Calculated properties

r²SCAN+rVV10 predicts that the band of the bend of OH bonded to Si (mixed with the Si-O stretch of OH bonded to Si; motion of the slab's own bonds; 2 modes per cell) at the reacting site after the step O-Mo(NMe2)3* → O-MoH(NMe2)2* + MeN=CH2 (earlier: Mo(NMe2)4 binds at O-H and loses NMe2 as HNMe2) on hydroxylated (101) face of α-cristobalite SiO2 with 4.9 OH nm⁻² present as single silanols (cell area 1.6 nm²) (remark: the product may have lower forms) has a share of the named motion in the band of 49 %.
BEEF-vdW on rev-vdW-DF2 geometries predicts that an ordered monolayer of the alcohol C10H5F17O (R-OH → RO* + ½ H2, R = 1H,1H,2H,2H-perfluorodecyl) on bare Ni(111) (3.21 molecules per nm², 1 per cell) (remark: not checked against measurements) has a reaction energy per molecule (from the uncoated surface and the gas, negative if favourable) of -0.97 eV and a work function of the uncoated surface of 5.28 eV.
optB88-vdW on rev-vdW-DF2 geometries predicts that an ordered monolayer of the carboxylic acid C12H24O3 (R-COOH → RCOO* + H*, R = 11-hydroxyundecyl, H* on a surface anion) on bare wurtzite ZnO(10-10) (remark: this kind of calculation missed its lab check) has a packing density with the lowest energy per molecule (out of 2.98, 3.98 and 4.47) of 2.98 molecules/nm².
HSE06-D3(BJ)//r²SCAN+rVV10 predicts that the reaction O-H* + GeI4 → O-GeI3* + HI (first ligand exchange) on hydroxylated m-HfO2(-111) (2.3 terminal OH nm⁻², 2.3 bridging OH nm⁻²) (1.31 nm² supercell) (remark: not checked against measurements) has an adsorption energy before reaction (negative if bound) of -1.43 eV, a reaction energy (from the separated reactants to the separated products) of -0.63 eV, a reaction energy (from the separated reactants to the separated products, at the best site found) of -0.87 eV, a reaction energy (from the separated reactants to the adsorbed products, before desorption) of -1.40 eV and a desorption energy of the gaseous product of 0.78 eV.
DFT-PBEsol predicts that a perovskite (BaZrO3)_8 cell with 1 H inserted interstitially and In occupying 1 of the Zr positions (cell relaxed to zero stress, most favorable configuration found, in space group Pm, pseudocubic coordinate system with a ≤ b ≤ c) (remark: not checked against measurements; includes local shifts around the defects) has a mean polar displacement of Zr along a of 0.005 Å, a mean polar displacement of Zr along b of 0.023 Å, a mean polar displacement of Zr along c of 0.000 Å and an ionic polarization from formal charges of 1.3 μC/cm².
r²SCAN-D4/SMD//B3LYP-D4 gives the Si–Br bond-breaking reaction of Si(SiH3)3–Br, a cluster model for Si following halogen-based etching, with HF2⁻(aq) (no additional explicit waters, 1 M etchant, associative pathway) (remark: this method missed its lab check; with so few waters the separated reactants lie too high, so the etchant seems too reactive) a Gibbs energy of the intermediate relative to the separated reactants (adduct, 25 °C) of -23.2 kJ/mol and a Gibbs energy of the product complex relative to the separated reactants (25 °C) of -36.9 kJ/mol.
PBEsol on r²SCAN geometries gives Ir diffusing by the vacancy mechanism in titanium(IV) carbide in Fm-3m (substituting for Ti, as a complex with a vacant Ti site) (remark: not checked against measurements) a solute-vacancy binding energy (positive if they attract) of 0.86 eV.
r²SCAN+rVV10//rev-vdW-DF2 predicts that the reaction H2O* → OH* + H* on Mo(321) precovered with 7.2 Br per nm² (1.11 nm² cell) (remark: the same calculation in rev-vdW-DF2 missed its lab check on clean surfaces' barriers; any barrier to entering the layer is left out) has an energy of the transition state relative to the gas-phase reactant of -0.26 eV.
HSE06 on r²SCAN+rVV10 geometries gives antipolar orthorhombic (Pbca) ZrO2 with Se on 6.25% of the anion sites (Zr32O60Se4 cell at its equilibrium lattice parameters) (remark: not checked against measurements) an energy relative to the polar Pca21 phase of 5.1 meV per formula unit.
ωB97M-V/C-PCM//B3LYP-D4 predicts that aqueous Ge–N bond cleavage by H2O in GeF3-NH2 (oxidized Ge nitride surface cluster) (pure water, 3 explicit water molecules added, via the associative pathway) (remark: this method missed its lab check; no saddle was found, so a constrained structure stands in for it) has a Gibbs energy of the first transition state relative to the separated reactants (Ge-O forms, 25 °C) of 28.4 kJ/mol.
DFT-r2SCAN gives O bound to the Si vacancy in zirconium disilicide in Cmcm (lowest in energy of the symmetry-distinct Si sites, O coordination: 1 Si + 2 Zr) (remark: not checked against measurements) a binding energy of interstitial O to the vacancy (positive if they attract, without zero-point energy) of 1.10 eV and a binding energy of interstitial O to the vacancy (positive if they attract, with zero-point energy) of 1.12 eV.
r²SCAN ΔSCF gives a metal with a share of the trapped electrons at interstitial H (charge -1; with two electrons trapped on metals) in amorphous multicomponent oxide with In, Ga and Zn cations in a mole ratio of 3:2:1 (remark: not checked against measurements; a learned potential made the glass; most sites may ionize in a larger cell; some sites aren't minima in HSE06; some sites include a lasting rearrangement of the glass; most sites are probably less stable than at charge +1) a scatter (1σ) of the core-level Ga 2p binding-energy shift (over 5 sites where that is Ga) of 0.35 eV.
DFT-r2SCAN predicts that aluminum monophosphide in F-43m ([111] tensile deformation with full transverse and shear relaxation) has a true tensile stress (at 15% tensile strain) of 18.0 GPa, a true tensile stress (at 17.5% tensile strain) of 18.3 GPa and a true tensile stress (at 20% tensile strain) of 17.7 GPa.
r²SCAN+rVV10 predicts that a shorted capacitor of tetragonal (P4mm) PbZr0.5Ti0.5O3 (001) between Cr(001) electrodes (16 cation planes thick, ending in (Zr,Ti)O2 below and PbO above, ordered alloy, bcc Cr strained to fit the film, abrupt single-domain model, at the bottom electrode) (remark: this method missed its lab check; sensitive to spin; carriers spilled into the film in r2SCAN+rVV10, so barriers and fields reflect a pinned band edge, not the interface; electrons in the film probably pin an interface's barrier; includes any change in the interface's bonding) has a change in the electron barrier on polarization switching (pointing away from the electrode minus toward it) of 0.58 eV.
DLPNO-CCSD(T)/CBS//B3LYP-D4 plus ωB97M-V/SMD solvation predicts that the aqueous cleavage of the Si-O bond of Si(CH3)(OH)2-OSiH3 (a cluster model of a low-k organosilicate) by OH⁻ (2 further explicit waters, etchant at 1 mol/L, associative path) (remark: this method missed its lab check) has a Gibbs energy of the reactant complex relative to the separated reactants (25 °C) of -17.1 kJ/mol, a Gibbs energy of the first transition state relative to the separated reactants (Si-O forms, 25 °C) of 41.4 kJ/mol, a Gibbs energy of the intermediate relative to the separated reactants (adduct, 25 °C) of 16.1 kJ/mol, a Gibbs energy of the second transition state relative to the separated reactants (Si-O breaks, 25 °C) of 27.6 kJ/mol and a Gibbs energy of the product complex relative to the separated reactants (25 °C) of -23.0 kJ/mol.
HSE06 on r²SCAN geometries gives an O atom (bonded to 4 In; 3.53 Å from the defect) at an O vacancy holding one H (charge +1; as H on metal; the missing O was bonded to 2 In and 1 Ga; nearest metals Ga at 1.9 Å, In at 2.1 Å, In at 2.7 Å, In at 3.3 Å and In at 3.5 Å) in amorphous In-Ga oxide (In:Ga = 2:1) (remark: such values missed their lab check; a learned potential made the glass) a quadrupole coupling C_Q of ¹⁷O of -1.90 MHz.